{"formula": "Ru", "sg": "Fm-3m", "case": "neutral H interstitial, 27-atom cell", "xc": "PBEsol", "density of states within about 0.4 eV of the Fermi energy [states/eV per atom]": 0.954}
{"formula": "MoNiP", "sg": "P-62m, hexagonal", "case": "substitutional As on the P site (3-fold site), site fraction 1/9", "xc": "PBE", "density of states within about 0.4 eV of the Fermi energy [states/eV per atom]": 0.692}
{"formula": "L12 MnPt3", "sg": "Pm-3m, cubic", "case": "neutral Pt vacancy defect, supercell size: 32 atoms", "xc": "PBE", "density of states within about 0.4 eV of the Fermi energy [states/eV per atom]": 0.852, "degree of spin polarisation around E_F [%]": 29.35, "largest local magnetic moment (spin contribution) [Bohr magnetons]": 3.817}
{"formula": "ordered Zr0.5Ti0.5Ta6", "sg": "R-3, rhombohedral", "xc": "vdW-DF-cx", "density of states within about 0.4 eV of the Fermi energy [states/eV per atom]": 1.393, "energy of mixing ΔE_mix (reference states: TiTa6 and ZrTa6, both in space group R-3) [meV/atom]": 2.391}
{"formula": "RhCo4", "sg": "Immm, orthorhombic", "xc": "PBE", "density of states within about 0.4 eV of the Fermi energy [states/eV per atom]": 1.259, "degree of spin polarisation around E_F [%]": -37.98, "largest local magnetic moment (spin contribution) [Bohr magnetons]": 1.744}
{"formula": "ordered Ta3Sn0.25Ge0.25Si0.5", "sg": "Fm-3, cubic", "xc": "PBEsol", "density of states within about 0.4 eV of the Fermi energy [states/eV per atom]": 0.938, "energy of mixing ΔE_mix (reference states: Ta6GeSi and Ta6SnSi, both in space group Pm-3) [meV/atom]": -7.745}
{"formula": "MoN", "sg": "P63/mmc", "case": "neutral B interstitial, 32-atom cell", "xc": "LDA", "density of states within about 0.4 eV of the Fermi energy [states/eV per atom]": 0.357}
{"formula": "BaMg4Y", "sg": "P-6m2", "xc": "PBEsol", "density of states within about 0.4 eV of the Fermi energy [states/eV per atom]": 0.939}
{"formula": "VNbO4", "sg": "I4_1md, tetragonal", "case": "substitutional W on the Nb site, x_W = 25%", "xc": "AM05", "density of states within about 0.4 eV of the Fermi energy [states/eV per atom]": 0.439, "degree of spin polarisation around E_F [%]": 73.73, "M_tot per cell [Bohr magnetons]": 8.984, "largest local magnetic moment (spin contribution) [Bohr magnetons]": 1.869}
{"formula": "RhCuAl4", "sg": "I422, tetragonal", "case": "neutral antisite Al on the Cu sublattice, supercell size: 24 atoms", "xc": "PW91", "density of states within about 0.4 eV of the Fermi energy [states/eV per atom]": 0.423}
{"formula": "TaP2", "sg": "I4/mmm", "xc": "PBE", "density of states within about 0.4 eV of the Fermi energy [states/eV per atom]": 0.386}
{"formula": "Hf2NbC3", "sg": "Immm, orthorhombic", "xc": "PBEsol", "density of states within about 0.4 eV of the Fermi energy [states/eV per atom]": 0.248, "maximum phonon frequency at Γ (simulation cell) [cm-1]": 658.4, "ħω_p (directional average) [eV]": 5.307, "direction-averaged resistivity scaling figure of merit (ρ_0λ) [10⁻¹⁶ Ω m²]": 12.34, "energy of mixing ΔE_mix (reference states: HfC and NbC, both in space group Fm-3m) [meV/atom]": -17.63}